Calculated properties

amorphous InGaZnO4 with 6.9 OH groups/nm², surface O atom (bonded to Zn and Ga, and to Si of the adsorbate; 0.5 Å below the adsorbate-free surface's top heavy atom) beside intact adsorbed Si(OEt)4, θ = 0.86 nm⁻²; PBEsol ΔSCF on r2SCAN+rVV10 geometries (remark: its lab check passed, but had no case like this; one small patch, and a learned potential made the glass; the surface is metastable, as it has a lower form; partly dissociated, with a bond stretched by over 18%; a bond of the surface opens); O 1s XPS binding energy referred to the vacuum level of the surface before adsorption and calibrated to a single measured peak: 535.75 eV; O 1s binding energy shift relative to the substrate peak: 1.11 eV
Pca2_1 HfO2 (001) slab in vacuum (5 cation layers), uncapped clean surfaces, c-axis polar, sides named for the polarization inherited from the bulk on cutting; r2SCAN+rVV10 (remark: not checked against measurements; the film left that phase as it relaxed, and what it became depends on the search); slab energy in excess of the bulk crystal divided by the total area of both surfaces: 2.027 J/m²; E − E(bulk monoclinic P21/c): 707.6 meV per cation; E_vac(P+ face) − E_vac(P− face): -0.02 eV
clean molybdenum (110) surface, reaction Mo(NMe2)4 → C8H23MoN4* + H* (by C-H scission; Mo(NMe2)4 = tetrakis(dimethylamido)molybdenum) at a full inhibitor layer of acetic acid (bound by AcOH → C2H3O* + O* + ½ H2; 3.9 per nm²), supercell area of 1.54 nm²; optB88-vdW//r2SCAN+rVV10 (remark: not checked against measurements; an unconfirmed saddle; the adsorbed precursor is ionized, so this holds only at about one per cell); barrier height measured from the adsorbed state: 1.27 eV
SiO2(101) (α-cristobalite, single SiOH: 4.9 nm⁻²), O atom (in C2H6O2Si; bonded to C and Si; accepting an H bond from O; one of 2 alike) of the adsorbed product of the step O-Si(nPr)(OMe)2* + H → O-Si(OMe)2* + C3H8 (earlier: Si(nPr)(OMe)3 binds at O-H and loses OMe as MeOH), θ = 0.61 nm⁻²; r2SCAN ΔSCF on r2SCAN+rVV10 geometries (remark: its lab check passed, but had no case like this; the product may have lower forms); O 1s XPS binding energy referred to the vacuum level of the surface before adsorption and calibrated to a single measured peak: 538.47 eV; O 1s binding energy shift relative to the substrate peak: 0.50 eV; initial-state contribution to the O 1s core-level shift relative to the substrate peak: 0.61 eV; final-state component of the O 1s CLS (referenced to the substrate line): -0.11 eV
Al-doped 3C-SiC (F-43m, 7.6×10²⁰ cm⁻³, 1.56% of Si sites substituted), neutral dopants in a periodic supercell, undoped r2SCAN lattice parameters, without SOC; HSE06 on r2SCAN geometries (remark: not checked against measurements); E_V − E_F: 0.098 eV; E_C − E_F: 2.261 eV
an isolated pair of neutral Rb and Mo atoms, lowest electronic state found, relative to the separate atoms; scalar-relativistic CCSD(T) (remark: not checked against measurements; less sure, as one determinant describes the pair poorly); interatomic potential energy U(r) at r = 2.2 Å: 2.033 eV; interatomic potential energy U(r) at r = 2.4 Å: 0.854 eV; interatomic potential energy U(r) at r = 2.6 Å: 0.140 eV; interatomic potential energy U(r) at r = 2.8 Å: -0.303 eV; interatomic potential energy U(r) at r = 3 Å: -0.562 eV
Si(111), with one H on each top Si atom, etch step (*Si)GeH(OH)2 → *Si(OH) + GeH(OH)(g) (GeH(OH) leaving), 1.15 nm² cell; transition-state theory on rev-vdW-DF2//r2SCAN+rVV10 (remark: r2SCAN+rVV10 missed its lab check on barriers); common logarithm of the barrier-crossing rate coefficient in s⁻¹ at 25 °C: -4.2; common logarithm of the barrier-crossing rate coefficient in s⁻¹ at 250 °C: 3.0; common logarithm of the barrier-crossing rate coefficient in s⁻¹ at 600 °C: 6.8
the gas-phase reaction Ge(OEt)4 + HF → GeF(OEt)3 + EtOH; CCSD(T)//PBE0-D3(BJ) (remark: not checked against measurements; the barrier from the reactants' complex may be much higher); apparent enthalpy barrier of the single step at 298 K, relative to infinitely separated reactants: 31.9 kJ mol⁻¹
hcp Ru(11-20) after random deposition of 7.5 N atoms per nm² and a subsequent anneal, averaged over 2 configurations, surface cell area 80 Å²; r2SCAN; d(Ru–N), mean over bonds between added atoms and substrate: 2.00 Å
adsorbed cyclo[CH(SiH2)CHCHCHCH] on the Si-terminated NiSi2(111) surface; optB88-vdW//rev-vdW-DF2 (remark: the same calculation in rev-vdW-DF2 missed its lab check); ΔE_form with SiH4, CH4 and H2 gases as the energy reference: 4.42 eV
chlorine incorporated in place of oxygen in an amorphous In-Ga-O network (In-to-Ga ratio of 1 to 5), O site, d(O–Ga) = 1.87, 1.89 Å and d(O–In) = 2.13 Å in the pristine structure, E_F = E_CBM, chemical potentials from ½Cl2 and ½O2; HSE06 (remark: a learned potential made the glass; not checked against measurements; one site in one model; includes a lasting rearrangement of the glass); E_form, charge state +1: 2.35 eV; E_form, charge state -1: 3.02 eV
amorphous indium gallium zinc oxide with an atomic ratio of In:Ga:Zn = 1:3:2, Ga atom (neighbours O at 1.83, 1.83, 1.92 and 2.02 Å; nearest metal Zn at 2.89 Å; 2.49 Å from the defect) at an O vacancy (charge +2; the missing O was bonded to 1 In and 3 Ga; nearest metals Ga at 2.2 Å, In at 2.3 Å, Ga at 2.5 Å, Ga at 2.6 Å and Ga at 3.0 Å); LAK on r2SCAN geometries (remark: such values missed their lab check; a learned potential made the glass; the sign means little, as η is near 1); ⁷¹Ga QCC (C_Q): 31.1 MHz; electric field gradient asymmetry parameter: 0.95
amorphous indium gallium zinc oxide with an atomic ratio of In:Ga:Zn = 10:1:1, O atom (bonded to 3 In and 1 Ga; 2.80 Å from the defect) at an O vacancy (charge +2; the missing O was bonded to 2 In, 1 Ga and 1 Zn; nearest metals Zn at 1.9 Å, In at 2.3 Å, In at 2.5 Å, Ga at 2.5 Å and Ga at 3.6 Å); LAK on r2SCAN geometries (remark: such values missed their lab check; a learned potential made the glass); ¹⁷O quadrupolar coupling constant C_Q: 3.51 MHz
short-circuited SrRuO3/BaTiO3/SrRuO3 (001) capacitor with a tetragonal P4mm film and SrO-terminated electrodes, 9 cation planes thick, ending in TiO2, cubic perovskite SrRuO3 strained to fit the film, abrupt single-domain model, polarity named as it started, planes counted from the interface that the polarization points away from; r2SCAN+rVV10 (remark: not checked against measurements; the film lost most of its polarization as it relaxed); cation–anion polar displacement along the film normal in cation plane 7: 0.01 Å; cation–anion polar displacement along the film normal in cation plane 8: 0.01 Å; cation–anion polar displacement along the film normal in cation plane 9: -0.02 Å
Co(0001) with 1 ML of H in fcc hollow sites, reaction HfCl4 → HfCl3* + Cl*, supercell area of 0.84 nm²; r2SCAN+rVV10 (remark: this method missed its lab check on barriers; a higher saddle may lie on the way); barrier height measured from the adsorbed state: 0.67 eV; transition-state energy referenced to the reactants at infinite separation: 0.18 eV